Compound & Case & Theory & Remark & Result \\
\hline
an S vacancy near the interface of amorphous HfO2 on monolayer MoS2 & 1.5 Å into the monolayer MoS2 from interface 1, total charge +2, reaction: H in the S vacancy + H on a nearby anion → the vacancy + H2 & HSE06+D3(BJ) + transition-state theory with a kT/h prefactor & one path at one site in one model; the H2 is bound to the site; not checked against measurements & log10 of the zero-point-corrected forward rate per second (at 125 °C) 9.7; log10 of the zero-point-corrected forward rate per second (at 400 °C) 11.2 \\
near-interface Si dangling bond (back bonds: 2 Si, 1 O) in HfO₂ on Si(001) & 0.4 Å into the Si from interface 1, the upper (001) face of Si against HfO2, total charge 0, reaction: Si-H + HF → Si-F + H2 & RPBE + transition-state theory with a kT/h prefactor & one path at one site in one model; not checked against measurements & log10 of the zero-point-corrected forward rate per second (at 125 °C) 6.8; log10 of the zero-point-corrected forward rate per second (at 400 °C) 9.5; log10 of the zero-point-corrected reverse rate per second (at 125 °C) -6.9; log10 of the zero-point-corrected reverse rate per second (at 400 °C) 1.4 \\
dangling-bond center P2O≡In• near the interface between Al₂O₃ and an In-terminated InP(001) substrate & 0.5 Å into the InP from interface 1, the upper cation-terminated (001) face of InP against Al2O3, total charge -1, reaction: In-H + H in a bond of the channel → bare In + H2 & HISS + transition-state theory with a kT/h prefactor & one path at one site in one model; the bonds that change differ from those named; not checked against measurements & log10 of the zero-point-corrected forward rate per second (at 125 °C) -0.6; log10 of the zero-point-corrected forward rate per second (at 400 °C) 5.2; log10 of the zero-point-corrected reverse rate per second (at 125 °C) -6.9; log10 of the zero-point-corrected reverse rate per second (at 400 °C) 1.4 \\
N(Si)2 dangling-bond defect near the interfaces of Si₃N₄ with the polar faces of Al₀.₂₅Ga₀.₇₅N & 4.8 Å into the amorphous Si3N4 from interface 2, the N face, (000-1), of Al0.25Ga0.75N against Si3N4, total charge 0, reaction: N-H + H′2 → N-H′ + HH′ & HISS + transition-state theory with a kT/h prefactor & one path at one site in one model; more than one step, with one saddle converged; HSE06 and r2SCAN have different tops; not checked against measurements & log10 of the zero-point-corrected forward rate per second (at 125 °C) 0.7; log10 of the zero-point-corrected forward rate per second (at 400 °C) 5.9; log10 of the zero-point-corrected reverse rate per second (at 125 °C) 0.7; log10 of the zero-point-corrected reverse rate per second (at 400 °C) 5.9 \\
a Si dangling bond (backed by three Si) near the interface of HfSiO4 on Si(001) & 0.6 Å into the Si from interface 1, the upper (001) face of Si against HfSiO4, total charge 0, reaction: Si-H + HF → Si-F + H2 & HISS + transition-state theory with a kT/h prefactor & one path at one site in one model; not checked against measurements & log10 of the zero-point-corrected forward rate per second (at 125 °C) -5.2; log10 of the zero-point-corrected forward rate per second (at 400 °C) 2.4; log10 of the zero-point-corrected reverse rate per second (at 125 °C) -10.1; log10 of the zero-point-corrected reverse rate per second (at 400 °C) -0.4 \\
a Ge dangling bond (backed by two Ge and one Si) near the interface of SiO2 on relaxed Si0.25Ge0.75(001) & 0.5 Å into the Si0.25Ge0.75 from interface 2, total charge 0, reaction: Ge-H → bare Ge + H in a nearby bond & r2SCAN + transition-state theory with a kT/h prefactor & one path at one site in one model; more than one step, with one saddle converged; the same calculation in HSE06 missed its lab check & log10 of the zero-point-corrected forward rate per second (at 125 °C) -12.1; log10 of the zero-point-corrected forward rate per second (at 400 °C) -1.7; log10 of the zero-point-corrected reverse rate per second (at 125 °C) 4.6; log10 of the zero-point-corrected reverse rate per second (at 400 °C) 8.2 \\
ordinary near-interface As–As bond in Al₂O₃/In₀.₅Ga₀.₅As(001) (As-terminated substrate) & 1.2 Å into the In0.5Ga0.5As from interface 2, the lower As-terminated (001) face of In0.5Ga0.5As against Al2O3, total charge 0, reaction: among the atoms of As-As + HF, a step that breaks As-H, As-As and Al-F and forms As-As, As-H, Al-O, Al-F, O-Al and Al-F & HSE06 + transition-state theory with a kT/h prefactor & one path at one site in one model; a more direct path may be much lower; not checked against measurements & log10 of the zero-point-corrected forward rate per second (at 125 °C) -2.1; log10 of the zero-point-corrected forward rate per second (at 400 °C) 4.3; log10 of the zero-point-corrected reverse rate per second (at 125 °C) -14.3; log10 of the zero-point-corrected reverse rate per second (at 400 °C) -3.0 \\
near-interfacial N-centered dangling bond in Al₂O₃-on-Al₀.₂₅Ga₀.₇₅N(0001) (back-bond atoms: 2 Ga, 1 Al) & 1.1 Å into the Al0.25Ga0.75N from interface 2, the N face, (000-1), of Al0.25Ga0.75N against Al2O3, total charge 0, reaction: N-H → bare N + H on a nearby anion & r2SCAN + transition-state theory with a kT/h prefactor & one path at one site in one model; not checked against measurements & log10 of the zero-point-corrected forward rate per second (at 125 °C) -12.5; log10 of the zero-point-corrected forward rate per second (at 400 °C) -1.9 \\
a regular Si-O bond near the interface of amorphous HfO2 on amorphous SiO2 & 1.3 Å into the amorphous SiO2 from interface 1, total charge 0, reaction: among the atoms of Si-O + HCl, a step that breaks Cl-H and forms O-H and Si-Cl & HISS + transition-state theory with a kT/h prefactor & one path at one site in one model; a more direct path may be much lower; more than one step, with one saddle converged; not checked against measurements & log10 of the zero-point-corrected forward rate per second (at 125 °C) -22.3; log10 of the zero-point-corrected forward rate per second (at 400 °C) -7.7 \\
vacant O site near the boundary between non-crystalline Al₂O₃ and non-crystalline SiO₂ & 5.2 Å into the amorphous Al2O3 from interface 1, total charge +2, reaction: H in the O vacancy + H on a nearby anion → the vacancy + H2 & HSE06 + transition-state theory with a kT/h prefactor & one path at one site in one model; an end point may not be fully relaxed; may include a change elsewhere in the stack; not checked against measurements & log10 of the zero-point-corrected forward rate per second (at 125 °C) 7.3; log10 of the zero-point-corrected forward rate per second (at 400 °C) 9.8 \\
O vacancy near the SiO₂/polar-GaN interfaces & 1.1 Å into the amorphous SiO2 from interface 2, the N face, (000-1), of GaN against SiO2, total charge 0, reaction: Si-Si + HF → Si-F + H-Si & HSE06 + transition-state theory with a kT/h prefactor & one path at one site in one model; more than one step, with one saddle converged; not checked against measurements & log10 of the zero-point-corrected forward rate per second (at 125 °C) -11.0; log10 of the zero-point-corrected forward rate per second (at 400 °C) -1.0; log10 of the zero-point-corrected reverse rate per second (at 125 °C) -9.4; log10 of the zero-point-corrected reverse rate per second (at 400 °C) -0.1 \\
a Ge dangling bond (backed by three Ge) near the interface of GeO2 on Ge(001) & 1.5 Å into the Ge from interface 2, total charge 0, reaction: Ge• + H2O → Ge-OH + H & r2SCAN + transition-state theory with a kT/h prefactor & one path at one site in one model; more than one step, with one saddle converged; not checked against measurements & log10 of the zero-point-corrected forward rate per second (at 125 °C) -4.2; log10 of the zero-point-corrected forward rate per second (at 400 °C) 3.0 \\
•Ge≡Ge3 defect near the SiO₂/Ge(001) interface & 1.1 Å into the Ge from interface 2, total charge 0, reaction: Ge• + HF → Ge-F + H & HISS + transition-state theory with a kT/h prefactor & one path at one site in one model; a route with other bond changes is lower; not checked against measurements & log10 of the zero-point-corrected forward rate per second (at 125 °C) -14.2; log10 of the zero-point-corrected forward rate per second (at 400 °C) -2.9; log10 of the zero-point-corrected reverse rate per second (at 125 °C) 4.7; log10 of the zero-point-corrected reverse rate per second (at 400 °C) 8.3 \\
near-interface Si dangling bond (back bonds: 2 Si, 1 O) in Al₂O₃ on Si(001) & 0.6 Å into the Si from interface 2, the lower (001) face of Si against Al2O3, total charge 0, reaction: Si-H + H2O → Si-OH + H2 & r2SCAN+rVV10 + transition-state theory with a kT/h prefactor & one path at one site in one model; not checked against measurements & log10 of the zero-point-corrected forward rate per second (at 125 °C) -2.1; log10 of the zero-point-corrected forward rate per second (at 400 °C) 4.3; log10 of the zero-point-corrected reverse rate per second (at 125 °C) -5.6; log10 of the zero-point-corrected reverse rate per second (at 400 °C) 2.2 \\